Calculated properties

SG4 run on Si₂Sr₃Zn₄ (C2/m, no. 12) (remark: doubtful: it includes the strain energy of another functional's geometry) finished: formation energy = -0.3 eV per atom
OFR2 run on AsAuS₄ (C2/c, no. 15) (remark: doubtful: it includes the strain energy of another functional's geometry) finished: formation energy = 0.0 eV per atom
DFT (r2SCAN) run on Br₄Cs₂I₂V (I4/mmm, no. 139) finished: formation energy = -1.5 eV per atom
DFT-LDA run on Ag₄SrZn (P-6m2, no. 187) finished: formation energy = -0.2 eV per atom